Computed values

formula & space group & case & method & remark & result \\
\hline
β-Si3N4(0001) (NH2: 6.0 nm⁻², NH: 6.0 nm⁻²) & - & band of the scissor of NH2 bonded to Si (3 modes per cell) at the reacting site after the step N-H* + Hf(NEtMe)4 → N-Hf(NEtMe)3* + HNEtMe, slab model with a cell area of 1.5 nm² & rev-vdW-DF2 & not checked against measurements; the product may have lower forms & infrared band strength per cell for out-of-plane polarisation 49 km/mol \\
a free-standing (-111) film of 6 cation layers cut from monoclinic (P21/c) Hf0.5Zr0.5O2 & - & Hf and Zr in alternate planes, 2×1 cell, bare & r2SCAN+rVV10 & not checked against measurements & in-plane surface stress τ in the direction of the 13.45 Å cell vector (positive in tension) 3.74 N/m; diagonal component of the surface stress tensor perpendicular to the 13.45 Å lattice vector (tension taken as positive) 2.28 N/m; absolute off-diagonal component of the surface stress tensor, with one axis along the 13.45 Å cell edge 0.14 N/m \\
gaseous SnF4(NH3) & - & name: amminetetrafluorotin & ωB97M-V//ωB97X-D3(BJ) & - & Sn 5s component of the MO hosting the attached electron after geometry relaxation of the anion 41 %; F 2p component of the MO hosting the attached electron after geometry relaxation of the anion 27 %; Sn 5p component of the MO hosting the attached electron after geometry relaxation of the anion 19 %; N 2p component of the MO hosting the attached electron after geometry relaxation of the anion 4 %; share of the attached electron's orbital in the relaxed anion not accounted for by the isolated atoms' occupied shells 5 %; rms radius of the anion orbital holding the extra electron after geometry relaxation 1.9 Å \\
amorphous indium gallium zinc oxide with an atomic ratio of In:Ga:Zn = 1:3:2 & - & Ga atom (bonded to 4 O; 3.49 Å from the defect) at interstitial H (charge -1; as a hydroxyl; nearest metals Zn at 2.3 Å, Ga at 2.4 Å, Ga at 2.4 Å, In at 2.8 Å and In at 3.2 Å) & LAK on r2SCAN geometries & such values missed their lab check; a learned potential made the glass; metals trap two of the electrons, and in HSE06 such forms are almost never as stable as charge +1; includes a lasting rearrangement of the glass & nuclear quadrupole coupling constant C_Q of ⁷¹Ga -16.0 MHz \\
clean tungsten (110) surface & - & reaction [S]* + Mo(NtBu)2(NMe2)2 → NMe2* + [S]Mo(NtBu)2(NMe2)* (Mo(NtBu)2(NMe2)2 = bis(tert-butylimido)bis(dimethylamido)molybdenum) at a full inhibitor layer of butanethiol (bound by BuSH → C4H9* + S* + ½ H2; 2.7 per nm²), 1.48 nm² periodic slab model & r2SCAN+rVV10 & not checked against measurements & ΔE, separated reactants → adsorbed products 0.52 eV \\
layered hexagonal (held flat) Al0.67Sc0.33N with B on 8.33% of the cation sites & - & stress-free, one quasi-random Al28Sc16B4N48 cell & r2SCAN+rVV10 & not checked against measurements & cell parameter a 3.360 Å; c 4.418 Å \\
zinc-blende cadmium sulfide & F-43m & Hf_Cd, Δμi = 0 for all elements, relative to the elemental phases & rev-vdW-DF2 with HSE06 band edges & not checked against measurements & formation energy with the Fermi level at midgap -2.02 eV; favoured charge state with the Fermi energy at the middle of the band gap 2 e \\
monoclinic zirconia & P2_1/c & Hg_Zr, spin magnetic moments of 0 and 1 μB in charge states 0 and -1, respectively, metastable in charge state -1 & DFT (r2SCAN) & one charge is never the lowest (negative U); this method missed its lab check & acceptor ionization energy (0/-) 0.35 eV; (0/-) acceptor level below the conduction band 3.80 eV \\
diamond cubic silicon & - & Cl_i, most stable configuration of each charge state & DD-r2SCAN & - & relaxation volume in charge state 0 18.7 Å3; (dE_f/dε_∥)_min over orientations, (001) biaxial strain, tension positive, q = 0 -151 meV/%; biaxial strain coefficient of the defect formation energy ((001) plane, tensile positive), highest value over all orientations, charge state 0 -142 meV/%; minimum ∂E_form/∂ε over orientations, uniaxial tension along [110] with lateral relaxation, charge state 0 -132 meV/%; highest slope of formation energy vs. tensile strain among defect orientations, uniaxial stress along [110], charge 0 -4 meV/% \\
clean ruthenium (0001) surface & - & (cyclopentadienyl)tris(dimethylamido)hafnium adsorbed on a full inhibitor layer of C6H6 (bound by C6H6 → C6H6*; 2.5 per nm²), lateral cell area 1.57 nm², under 10 Pa of gas & transition-state theory on optB88-vdW//r2SCAN+rVV10 & not checked against measurements; with estimated vibrations & log10 θeq of the intact molecule at 250 °C, neglecting reactions -7.0 \\
amorphous indium gallium zinc oxide with an atomic ratio of In:Ga:Zn = 1:1:4 & - & O atom (bonded to 4 Zn; 2.76 Å from the defect) at an O vacancy holding two H (charge 0; as two H on metals; the missing O was bonded to 2 Ga and 1 Zn; nearest metals Zn at 1.9 Å, Ga at 1.9 Å, Ga at 2.1 Å, Ga at 3.0 Å and Ga at 3.1 Å) & DFT (r2SCAN) & not checked against measurements; a learned potential made the glass; includes a lasting rearrangement of the glass; with the core hole its sign may differ & initial-state ΔBE(O 1s) vs. the O mean in the defect-free film 0.20 eV; initial-state contribution to the O 1s binding energy shift, referenced to the same atom with no defect present 0.20 eV \\
splitting of chemisorbed AlClF2 into adsorbed AlClF and a fluorine adatom on Al-terminated Al3Ta(110) & - & - & r2SCAN+rVV10//rev-vdW-DF2 & the same calculation in rev-vdW-DF2 missed its lab check; the top lies below the separated reactants or products & activation energy from the adsorbed reactant 0.86 eV; transition-state level on the energy profile, with the gas-phase reactant as zero -1.84 eV \\
Br adsorbed on clean Ge(100)-p(2×2) with tilted dimers, 7.8 atoms/nm² & - & removal of one surface atom as GeBr4(g), in-plane supercell area: 1.28 nm2 & rev-vdW-DF2//r2SCAN+rVV10 & not checked against measurements; a rebuilt layer, which a real surface needn't reach; an upper bound & removal energy at the easiest site found, with any ligands taken from the surface 2.46 eV \\
clean Ru(0001) surface versus an a-SiO2 surface with 4.1 OH groups per nm² & - & initial uptake of triethylaluminium after the inhibitor (dimethylamino)trimethylsilane (100 Pa; a full layer wherever it stays), precursor partial pressure 10 Pa & transition-state theory on optB88-vdW//r2SCAN+rVV10 (no better than guessing on published processes) & r2SCAN+rVV10 missed its lab check on sticking probabilities; first steps on ideal surfaces, not a film's selectivity; one patch of a glass that a learned potential made; the limits are for a further step that takes 1 s or no time; the slab has a lower form; this approach missed its lab check on selectivity; uptake on Ru(0001) is rough; uptake on SiO2 may be too high & lower bound on the uptake rate on Ru(0001) relative to that on SiO2 at 250 °C, as log10 8.1; upper limit of log10(R_Ru(0001)/R_SiO2) for uptake at 250 °C 10.8 \\
Al2 Ca1 & Fd-3m & site-exchange disorder, LRO parameter 0.76, ordered = 1, random = 0 & DFT (PBEsol) & - & typical dNN(Ca–Ca) 3.40 Å; typical separation of Ca from its nearest Al neighbour 3.16 Å; typical dNN(Al–Al) 2.74 Å \\
amorphous In-Ga-Zn oxide (In:Ga:Zn = 1:1:2) & - & Ga atom (bonded to 5 O; to 4 O without the defect; 3.14 Å from the defect) at an O vacancy holding one H (charge -1; as H on metal; the missing O was bonded to 2 Ga and 1 Zn; nearest metals In at 1.8 Å, Zn at 2.1 Å, Ga at 2.7 Å, In at 3.0 Å and Ga at 3.1 Å) & DFT (r2SCAN) & such values missed their lab check; a learned potential made the glass; it may ionize in a larger cell; metals trap two of the electrons, and in HSE06 such forms are almost never as stable as charge +1 & nuclear quadrupole coupling constant C_Q of ⁷¹Ga 17.1 MHz; asymmetry ηQ of the quadrupole coupling tensor 0.20 \\
amorphous HfO2 surface with an OH density of 6.7 nm⁻² & - & reaction Ru(C6H6)(chd) → Ru(C6H6)* + chd (Ru(C6H6)(chd) = (benzene)(1,3-cyclohexadiene)ruthenium), lateral cell area 1.19 nm², under 10 Pa of gas & transition-state theory on optB88-vdW//r2SCAN+rVV10 & r2SCAN+rVV10 missed its lab check on sticking probabilities; a higher saddle may lie on the way; a lower path may exist; a structure isn't fully relaxed; crowded by its periodic images; one patch of a glass that a learned potential made; the saddle covers only part of the step; the saddle may be that of another motion; with estimated vibrations & log10 of the first-order rate constant for reaction of the adsorbed species, in s⁻¹, at 250 °C -14.3 \\
BCl3 on the bare copper (100) surface & - & non-dissociative adsorption, θ = 0.99 nm⁻² & rev-vdW-DF2 & - & shortest adsorbate–surface B–Cu distance 2.20 Å \\
gas-phase dissociative electron attachment e⁻ + Ta(NEt)F3 → TaF3 + NEt⁻ & - & - & r2SCAN-D4//ωB97X-D3(BJ) & not checked against measurements & thermodynamic energy threshold E_thr at 0 K 5.56 eV \\
a free-standing (001) film of 6 cation layers cut from polar orthorhombic (Pca21) ZrO2 & - & polar axis c, 1×2 cell, with 2 × (OH⁻ added on the positive face and H⁺ added on the negative face), doped with 1 Sr for Zr and 1 O vacancy per 53 Å² cell, dopants in the outermost cation layer at the polarization's positive face & one-shot HSE06 on r2SCAN+rVV10 orbitals and geometries & not checked against measurements & solution energy with chemical potentials set by B1 SrO and m-ZrO2 -1.286 eV per Sr \\
InGaZnO4 (amorphous, quench rate = 3 K/ps) & - & In atom (neighbours O at 2.11, 2.14, 2.16, 2.23, 2.24 and 2.42 Å; nearest metal In at 3.13 Å; 4.88 Å from the defect) at an O vacancy (charge +1; the missing O was bonded to 2 In and 1 Ga; nearest metals In at 2.0 Å, Ga at 2.0 Å, In at 2.1 Å, Ga at 3.3 Å and Zn at 3.5 Å) & HSE06 on r2SCAN geometries & a learned potential made the glass; it may ionize in a larger cell; this form is never the stable one in HSE06 & atomic s spin population ρs in the PAW sphere 0.002 electrons; l = 1 projected spin population in the atom's PAW augmentation sphere 0.000 electrons; local d spin magnetization in the PAW sphere 0.000 electrons \\
amorphous SiO2 surface with an OH density of 4.1 nm⁻² & - & reaction O-H* + Ru(dmpd)2 → O-Ru(dmpd)* + Hdmpd (Ru(dmpd)2 = bis(2,4-dimethylpentadienyl)ruthenium), lateral cell area 1.45 nm², under 10 Pa of gas & transition-state theory on r2SCAN+rVV10 & this method missed its lab check on sticking probabilities; a higher saddle may lie on the way; a lower path may exist; one patch of a glass that a learned potential made; the saddle may be that of another motion; the slab has a lower form & log10 of the site-normalised net rate (s⁻¹) at 150 °C, parallel reactions not considered -5.6; log10 of the site-normalised net rate (s⁻¹) at 250 °C, parallel reactions not considered -3.7; log10 of the site-normalised net rate (s⁻¹) at 350 °C, parallel reactions not considered -3.2; log10 of the site-normalised net rate (s⁻¹) at 450 °C, parallel reactions not considered -2.9 \\
aqueous cleavage of the Si-N bond of Si(NH2)2(OH)-NHSiH3 (a cluster model of silicon nitride) by water (helped by NH4⁺) & - & 3 extra explicit H2O, [etchant] = 1 M, associative pathway & ωB97M-V/C-PCM//B3LYP-D4 & this method missed its lab check; in ωB97M-V/SMD it lies below a neighboring minimum, so is no barrier from that side & Gibbs free energy of TS3 (H transfer) relative to the separated reactants at 25 °C 10.8 kJ mol⁻¹ \\
gaseous MoO2Cl(NMe2) & - & name: chloro(dimethylamido)dioxomolybdenum & ωB97X-D3(BJ) & - & O–Mo–O angle 112 deg \\